Calculated properties

Within HSE06, an O vacancy with added 2 F near the interface of amorphous Al2O3 on amorphous In3GaZn2O8 (0.4 Å into the amorphous Al2O3 from interface 1) (remark: one site in one model; a lower structure may be missing; not checked against measurements) is found to have an E<sub>bind</sub>(2 F) referenced to free atoms, positive for binding, at E<sub>F</sub> = E<sub>V</sub> of a-In<sub>3</sub>GaZn<sub>2</sub>O<sub>8</sub> of 3.34 eV, an energy released on binding 2 free F atoms, for E<sub>F</sub> at mid-gap of amorphous In<sub>3</sub>GaZn<sub>2</sub>O<sub>8</sub> of 5.60 eV and a total binding energy with respect to 2 isolated F atoms (positive = stable), Fermi level at the a-In<sub>3</sub>GaZn<sub>2</sub>O<sub>8</sub> conduction band edge of 7.87 eV. Within HISS, defect complex V_O + 2 F near the heterointerface of an amorphous HfO<sub>2</sub> film on amorphous InGaZn<sub>4</sub>O<sub>7</sub> (at a depth of 2.7 Å in amorphous InGaZn<sub>4</sub>O<sub>7</sub> from interface 1) (remark: one site in one model; includes a wider rearrangement of the stack; a lower structure may be missing; not checked against measurements) is found to have an E<sub>bind</sub>(2 F) referenced to free atoms, positive for binding, at E<sub>F</sub> = E<sub>V</sub> of a-InGaZn<sub>4</sub>O<sub>7</sub> of 3.45 eV, an energy released on binding 2 free F atoms, for E<sub>F</sub> at mid-gap of amorphous InGaZn<sub>4</sub>O<sub>7</sub> of 6.85 eV and a total binding energy with respect to 2 isolated F atoms (positive = stable), Fermi level at the a-InGaZn<sub>4</sub>O<sub>7</sub> conduction band edge of 10.24 eV. defect complex V_O + 2 F near the heterointerface of an amorphous Al<sub>2</sub>O<sub>3</sub> film on amorphous InGaZnO<sub>4</sub> (at a depth of 1.6 Å in amorphous InGaZnO<sub>4</sub> from interface 2) was studied in HSE06 (remark: one site in one model; not checked against measurements), where its energy required to remove 2 F as free atoms, with the charge staying at 0 equals 8.61 eV. defect complex V_O + 2 F near the heterointerface of an amorphous HfO<sub>2</sub> film on amorphous InGaZnO<sub>4</sub> (at a depth of 6.3 Å in amorphous InGaZnO<sub>4</sub> from interface 1) was studied in r2SCAN (remark: one site in one model; includes a wider rearrangement of the stack; not checked against measurements), where its energy required to remove 2 F as free atoms, with the charge staying at 0 equals 9.26 eV. defect complex V_O + 2 F near the heterointerface of an amorphous Al<sub>2</sub>O<sub>3</sub> film on amorphous InGaZn<sub>4</sub>O<sub>7</sub> (at a depth of 2.2 Å in amorphous InGaZn<sub>4</sub>O<sub>7</sub> from interface 1) was studied in r2SCAN (remark: one site in one model; not checked against measurements), where its energy required to remove 2 F as free atoms, with the charge staying at 0 equals 9.49 eV and its total binding energy with respect to 2 isolated F atoms (positive = stable), Fermi level at the a-InGaZn<sub>4</sub>O<sub>7</sub> conduction band edge equals 9.49 eV. a regular C-C bond with added 2 F near the interface of SiO2 on the polar faces of 4H-SiC (model 4) (Si-face (0001) 4H-SiC under study at interface 1 with SiO<sub>2</sub>, defect depth 1.1 Å in the 4H-SiC) was studied in r2SCAN (remark: one site in one model; the defect moves or rebonds away from this site; not checked against measurements), where its energy required to remove 2 F as free atoms, with the charge staying at +2 equals 5.29 eV, its energy required to remove 2 F as free atoms, with the charge staying at 0 equals 5.19 eV, its binding energy (positive if bound) relative to 2 free F atoms (Fermi level at the VBM of 4H-SiC) equals 5.19 eV and its binding energy (positive if bound) relative to 2 free F atoms (Fermi level at mid-gap of 4H-SiC) equals 5.19 eV. defect complex V_O + 2 F near the heterointerface of an amorphous SiO<sub>2</sub> film on amorphous InGaZnO<sub>4</sub> (at a depth of 5.6 Å in amorphous SiO<sub>2</sub> from interface 1) was studied in r2SCAN (remark: one site in one model; not checked against measurements), where its energy required to remove 2 F as free atoms, with the charge staying at +1 equals 8.23 eV, its energy required to remove 2 F as free atoms, with the charge staying at 0 equals 10.65 eV, its E<sub>bind</sub>(2 F) referenced to free atoms, positive for binding, at E<sub>F</sub> = E<sub>V</sub> of a-InGaZnO<sub>4</sub> equals 5.81 eV, its energy released on binding 2 free F atoms, for E<sub>F</sub> at mid-gap of amorphous InGaZnO<sub>4</sub> equals 6.89 eV and its total binding energy with respect to 2 isolated F atoms (positive = stable), Fermi level at the a-InGaZnO<sub>4</sub> conduction band edge equals 8.40 eV. an O vacancy with added 2 F near the interface of amorphous HfO2 on amorphous In2O3 (0.0 Å into the amorphous HfO2 from interface 1) was studied in r2SCAN (remark: one site in one model; a lower structure may be missing; includes a wider rearrangement of the stack; not checked against measurements), where its E<sub>bind</sub>(2 F) referenced to free atoms, positive for binding, at E<sub>F</sub> = E<sub>V</sub> of a-In<sub>2</sub>O<sub>3</sub> equals 6.87 eV, its energy released on binding 2 free F atoms, for E<sub>F</sub> at mid-gap of amorphous In<sub>2</sub>O<sub>3</sub> equals 7.99 eV and its total binding energy with respect to 2 isolated F atoms (positive = stable), Fermi level at the a-In<sub>2</sub>O<sub>3</sub> conduction band edge equals 9.12 eV.